Computed values

When the reaction MoOI3* → MoI3* + O* on Si-terminated Mo5Si3(110) is calculated with r²SCAN+rVV10//rev-vdW-DF2 (remark: this method puts whole depositions too far uphill), the ΔE_rxn (species adsorbed separately) is -1.43 eV.
We ran PBEsol (partly with r²SCAN force constants) + T-matrix and Boltzmann transport on interstitial Zn in zinc-blende AlP [F-43m] (charge +2, no free-carrier scattering, 1e20 defects/cm³) (remark: the same calculation in r2SCAN missed its lab check on dopants that give free carriers; the defect's scattering is probably a little low) and found that its reduction in lattice thermal conductivity at room temperature is 54 % and its 300 K thermal resistivity rise due to defects is 14 m K/kW.
When Hf at the Al position neighboring Zr at the Al position in wurtzite AlN [P6_3mc, #186] (charge -1, spin 1/2, about Cs symmetry, nucleus: Al with 4 N at 1.80 to 1.92 Å, 3.22 Å from the atom with the most spin, mean of 2 alike) is calculated with DD-PBE0 on HSE06 geometries, the ²⁷Al nuclear quadrupole coupling constant (NQCC) is -4.96 MHz and the spin-up minus spin-down electron count in the atom's Voronoi cell is 0.006 electrons.
We ran r²SCAN on HSE06 geometries on F at the O position neighboring Hf at the Y position in cubic Y2O3 (charge -1, spin 1/2, on the Y site with 6 O at a mean 2.28 Å, about C1 symmetry) and found that its integrated spin density summed over all F sites is 0.00 electrons, its integrated spin density summed over all Hf sites is 0.00 electrons, its integrated spin density summed over all O sites is 0.37 electrons and its integrated spin density summed over all Y sites is 0.62 electrons.
When a Si atom (bonded to 3 H and N, and to 2 Ni of the surface) of intact adsorbed SiH3(NMe2) on bare NiSi (010) substrate (Pnma axes, b < a, c) (coverage 0.89 per nm²) is calculated with PBEsol ΔSCF on r²SCAN+rVV10 geometries (remark: not checked against measurements; the thin slab distorts; the surface is metastable, as it has a lower form), the core-level Si 2p3/2 binding-energy shift (relative to Si bonded to 3 H and N in gaseous SiH3(NMe2), after adding the adsorbate-free surface's work function) is -0.93 eV.
When an N atom (in a molecule with no bond to the surface; bonded to 2 C and Si; accepting an H bond from O) of intact adsorbed SiMe3(NEt2) on hydroxyl-terminated α-Al2O3(0001) at a bridging OH coverage of 15.3 nm⁻² (coverage 0.73 per nm²) is calculated with HSE06 ΔSCF on r²SCAN+rVV10 geometries (remark: not checked against measurements), the core-level N 1s binding-energy shift (relative to N bonded to 2 C and Si in gaseous SiMe3(NEt2)) is -0.57 eV.
When breaking of the Si–P bond of cluster SiF3–PH2 (model of phosphorus-doped Si) by OH⁻ ions in water (3 further explicit waters, etchant at 1 mol/L, associative path) is calculated with PBE0-D3(BJ)/SMD//B3LYP-D4 (remark: this method missed its lab check), the activation free energy at 25 °C (largest rise from the reactants or any earlier minimum) is 55.0 kJ mol⁻¹ and the lg(k/s⁻¹) per bond from Eyring theory at 25 °C and c(etchant) = 1 mol/L is 3.2.
When the oxidation of the Ge–Si bond in the SiGe cluster model GeH2(SiH3)-SiH3 by H2O2 in aqueous solution (no further explicit waters, etchant at 1 mol/L, one-step oxidation) is calculated with LC-ωPBE-D3(BJ)/SMD//B3LYP-D4 (remark: this method missed its lab check; the change with temperature is unreliable; ωB97M-V's barriers for Ge and SiGe are far above those from measured etch rates), the lg(k/s⁻¹) per bond from Eyring theory at 80 °C and c(etchant) = 1 mol/L is -13.7.
We ran r²SCAN on an O atom (bonded to 1 In and 2 Ga; 2.74 Å from the defect) at interstitial H (charge -1; as a hydroxyl; nearest metals Ga at 2.3 Å, Ga at 2.5 Å, In at 2.6 Å, Ga at 2.6 Å and In at 2.9 Å) in amorphous In-Ga oxide (In:Ga = 1:1) (remark: not checked against measurements; a learned potential made the glass; metals trap two of the electrons, and in HSE06 such forms are almost never as stable as charge +1; includes a lasting rearrangement of the glass; without the cell's charged background, about 0.2 eV higher per unit of positive charge; with the core hole its sign may differ) and found that its initial-state oxygen 1s core-electron binding energy minus its mean value in the film without defects is 0.06 eV and its initial-state O 1s core-level binding energy shift relative to the same atom in the defect-free structure is -0.42 eV.
We ran DD-PBE0 on HSE06 geometries on Mo at the Ti position in tetragonal SrTiO3 [I4/mcm, #140] (charge 0, spin 1, about C4h symmetry, nucleus: Ti with 6 O at 1.93 to 2.00 Å, 3.93 Å from the atom with the most spin, mean of 4 alike) (remark: some of the distortion may be the host's own) and found that its spin-up minus spin-down electron count in the atom's Voronoi cell is 0.038 electrons.
We ran r²SCAN-D4/SMD//B3LYP-D4 on Ge(OH)3-OSiH3 + H2O (aqueous Ge–O cleavage, SiGe oxide cluster model) (4 further explicit waters, in pure water, associative path) (remark: this method missed its lab check) and found that its G(reactant complex) − G(separated reactants) at 25 °C is 8.1 kJ mol⁻¹, its Gibbs free energy of the first intermediate (adduct) relative to the separated reactants at 25 °C is 22.7 kJ mol⁻¹, its relative free energy at 25 °C of the adduct formed as the second intermediate, with the sum of the isolated reactants set to zero is 32.6 kJ mol⁻¹, its Gibbs free energy of the third intermediate (adduct) relative to the separated reactants at 25 °C is 35.7 kJ mol⁻¹ and its ΔGPC relative to isolated reactants (T = 25 °C) is 16.8 kJ mol⁻¹.
When an O atom (bonded to 1 In and 2 Zn; 2.74 Å from the defect) at an O vacancy holding one H (charge -1; as H on metal; the missing O was bonded to 4 In; nearest metals In at 1.5 Å, In at 2.1 Å, In at 2.2 Å, In at 2.5 Å and Zn at 3.7 Å) in a-In–Ga–Zn–O with cation ratio In:Ga:Zn = 5:1:6 is calculated with LAK on r²SCAN geometries (remark: such values missed their lab check; a learned potential made the glass; it may ionize in a larger cell; metals trap two of the electrons, and in HSE06 such forms are almost never as stable as charge +1), the ¹⁷O NMR quadrupolar coupling parameter C_Q is -5.82 MHz.